Simulation summary

[r2SCAN+rVV10] Na2AgCdCl5 in Cmc21: ⟨V_Bader⟩(Na) = 9.9 Å^3, ⟨V_Bader⟩(Ag) = 22.1 Å^3, ⟨V_Bader⟩(Cd) = 15.7 Å^3, ⟨V_Bader⟩(Cl) = 30.9 Å^3
[r2SCAN] NiLa3 in Pnma, No. 62: Curie temp. = 9.6 K, mean-field transition temperature T_MF = 12 K, asymptotic Curie temperature = 12 K, bandwidth of the spin-wave dispersion = 75 meV
[r2SCAN] In13Ba7 in P-3m1, No. 164: N_5d(E_F) of Ba in states/(eV·Ba atom) = 0.53, N_5s(E_F) of In in states/(eV·In atom) = 0.057, N_5p(E_F) of In in states/(eV·In atom) = 0.36
[r2SCAN] GeTe2O6 in P21/c, No. 14: elastic tensor component C44 = 40.5 GPa, elastic tensor component C55 = 35.4 GPa, elastic tensor component C66 = 22.8 GPa, elastic tensor component C15 = 7.5 GPa, elastic tensor component C25 = 2.6 GPa, elastic tensor component C35 = 7.8 GPa
[r2SCAN] PtRhTa2 in Cmmm, No. 65: volume-normalised absorption cross-section of a small spherical particle in water over 400–700 nm = 12 μm²/μm³, volume-normalised absorption cross-section of a small spherical particle in water over 700–1350 nm = 5.6 μm²/μm³
[r2SCAN] MgFeGa4 in Pmma: average QTAIM charge of Mg = 1.57 e, average QTAIM charge of Fe = -0.49 e, average QTAIM charge of Ga = -0.27 e
[r2SCAN+rVV10] ReTlBr6 in C2/c, No. 15: magnitude of the Re spin magnetic moment with spin-orbit coupling = 1.38 μ_B, net spin magnetic moment including spin–orbit interaction = 1.94 μB per formula unit
[r2SCAN] Mg3Ba2H10 in C2/m, No. 12: ratio of bulk to shear moduli (K/G) = 1.47, speed of sound (longitudinal) = 5.03 km/s, transverse sound velocity = 3.00 km/s, average acoustic velocity = 3.33 km/s, Debye temperature θ_D = 425 K, glass limit of κ_lat = 1.1 W/(m K)